{"compound": "LaRhF₆", "space_group": "Fm3̄m, no. 225", "method": "r2SCAN", "shortest Rh–F distance [angstrom]": 1.97, "shortest La–F distance [angstrom]": 2.32}
{"compound": "Ti₂BiAs", "space_group": "P6₃/mmc, no. 194", "method": "r2SCAN", "⟨q_Bader⟩(Ti) [e]": 1.35, "⟨q_Bader⟩(Bi) [e]": -1.02, "⟨q_Bader⟩(As) [e]": -1.68}